DFT results

SbTeCl (P3m1), 2D form, 2 layers / TASK (remark: doubtful) / ionization energy 6.96 eV
Ti₂PtCuAl₂ (P-6m2) / MS-PBEl / mean density of states in a window of roughly ±0.4 eV centred on EF 0.792 states/eV per atom
LaTaO₄ (I4₁/a) / N12-SX / calculated energy band gap 6.45 eV
Nb₂WMo₃ (Cmmm), point defect Nb_W⁰, 36-atom cell, from the pure elements / OFR2 (remark: doubtful: it includes the strain energy of another functional's geometry) / formation energy E_f -0.20 eV
MnPt₄Co₂Ni₂ (Immm) / SevenNet-0 (machine-learned potential) / polycrystalline transverse sound velocity 1.847 km/s / Debye temperature from elastic wave velocities 261.8 K
Hf6Zr2Mn (P-62m) / r2SCAN+SOC / mean density of states in a window of roughly ±0.4 eV centred on EF 1.076 states/eV per atom
InGaAl₄P₆ (P1) / DFT-HSE06 / Hill shear modulus 49.15 GPa / isotropic Young's modulus in the Voigt–Reuss–Hill (VRH) scheme 124.0 GPa / energy of mixing ΔE_mix (reference states: InAl₂P₃ and GaAl₂P₃, both in space group Cc) 4.793 meV atom⁻¹ / Poisson's ratio (Hill) 0.261 / calculated Vickers hardness (empirical relation) 7.422 GPa / longitudinal acoustic velocity (polycrystalline average) 6.982 km/s
Fe2IrAl3 (P4/mmm), (110) surface, 8.2 Å film / DFT-r2SCAN / calculated energy band gap 0.00 eV
Zr₂TaVGe₂ (Immm) / DFT-PBEsol / mean atomic volume 17.3 Å³/atom
Ga₇P₄AsSb₂ (Cm), point defect V_Ga⁰ (site 3 of 7), 28-atom cell, from the pure elements / PET-OMat-S (machine-learned potential) / formation energy E_f 2.68 eV
Ge₄Si₃C₃ (Cm), point defect V_Ge⁰ (next to 1 C), 30-atom cell / DFT-r2SCAN (remark: doubtful: the moment doesn't fit the electron count, so bands are partly filled on this k-mesh) / total magnetic moment per cell 0.667 Bohr magnetons / maximum spin magnetic moment on a single atom 0.308 Bohr magnetons
In5AlAs3Sb3 (Pm) / r2SCAN0 / calculated widest DOS gap near the Fermi level EF 1.180 eV / calculated energy gap between occupied and unoccupied states 1.180 eV
Sc₂CuGe₂ (C2/m), point defect Mn_Sc (15-fold site), 1 in 12 / DFT-HSE06 / mean density of states in a window of roughly ±0.4 eV centred on EF 0.360 states/eV per atom / spin polarisation of the electronic states near the Fermi level -0.90 % / total magnetic moment per cell 1.906 Bohr magnetons / maximum spin magnetic moment on a single atom 4.335 Bohr magnetons
AgGaTe₂ (R3m), point defect Te_Ga⁰, 28-atom cell / DFT-HSE06 (remark: doubtful: the average over energy may be far from the value at the Fermi level itself, and can even change the other way) / mean density of states in a window of roughly ±0.4 eV centred on EF 0.182 states/eV per atom
Co₃Pt (I4/mmm), (100) facet, 9.0 Å film / HSEsol (remark: doubtful: it includes the strain energy of another functional's geometry) / γ_surf 1.83 J/m²
TiNi2Sn (Fm-3m), (110) surface, 4.3 Å film / DFT-HSE06 / calculated energy band gap 0.00 eV [expt.: bulk TiNi2Sn (Heusler, Fm-3m): band gap = 0 eV (a metal, no gap)]
TiGa (P-1) / DFT-PBEsol (remark: doubtful: it relaxed to a cell whose proportions differ from the given one's by over 8%) / mean density of states in a window of roughly ±0.4 eV centred on EF 0.776 states/eV per atom
Ba8Bi5Te (I-4), Sb substituting for Bi (site 2 of 2), 1 in 10 / r2SCAN+rVV10 (remark: doubtful: it includes the strain energy of another functional's geometry) / substitution energy -0.29 eV
Co₆Hf₂ZrSi₆ (C2/m), point defect Co_Si⁰ (site 1 of 3), 30-atom cell, from the pure elements / DFT-HSE06 (remark: doubtful: it includes the strain energy of another functional's geometry) / formation energy E_f 3.23 eV
Ru₂CoNiGe₄ (Cm), (010) facet, 3.7 Å film / vdW-DF-cx (remark: doubtful: it includes the strain energy of another functional's geometry) / γ_surf 1.75 J/m²
Ba₂AgO₄ (I4/mmm), (100) facet, 10.3 Å film / DFT-PBEsol / mean density of states in a window of roughly ±0.2 eV centred on EF 0.823 states/eV per atom
Ti4AlSiN2 (P-6m2), (11-20) surface, 7.4 Å film / DFT-PBEsol / γ_surf 2.44 J/m²
Nb₃S₄ (P6₃/m), point defect Pt_Nb, 1 in 12 / DFT-r2SCAN / mean density of states in a window of roughly ±0.4 eV centred on EF 0.364 states/eV per atom
antiperovskite Mn4N (Pm-3m) / DFT-PBEsol / mean density of states in a window of roughly ±0.4 eV centred on EF 0.942 states/eV per atom / spin polarisation of the electronic states near the Fermi level 44.05 % / maximum spin magnetic moment on a single atom 3.065 Bohr magnetons [expt.: ordered moment = 0.9 μB (for Mn, face-centre site)]